Calculated properties

crystal, symmetry, functional, mean density of states in a window of roughly ±0.2 eV centred on EF [states/eV per atom]
TiN, P63/mmc, PBE, 0.556
Pb2NbTiO6, I4mm, PBEsol, 0.258